LAK predicts that Mg9ZnCd2O12 [C2/m] (remark: doubtful: it includes the strain energy of another functional's geometry) has a ΔEf of -2.58 eV/atom.

DFT-LDA gives hexagonal TaSi2 (remark: doubtful: it includes the strain energy of another functional's geometry) a ΔEf of -0.56 eV/atom. Experimentally, it has a formation enthalpy of -119.3 kJ/mol (hexagonal).

PET-MAD-S 1.6 (machine-learned potential) predicts that ordered In0.5Al0.5Sb0.5As0.5 [P3m1] has a ΔEf of -0.34 eV/atom.

DFT (PBE) predicts that ordered GeTe0.25S0.75 [Pm-3m] has a ΔEf of -0.08 eV/atom.

r2SCAN+D3(BJ) predicts that AgSe [F-43m] has a ΔEf of 0.12 eV/atom.

PET-MAD-S 1.6 (machine-learned potential) predicts that Si4C3Sn [Pm] has a ΔEf of 0.59 eV/atom.

DFT (r2SCAN) predicts that Hf2CN [P-3m1] (remark: doubtful: it includes the strain energy of another functional's geometry) has a ΔEf of -1.37 eV/atom.

DFT-LDA predicts that Zr3Cu4Si2 [P-62m] (remark: doubtful: it includes the strain energy of another functional's geometry) has a ΔEf of -0.57 eV/atom.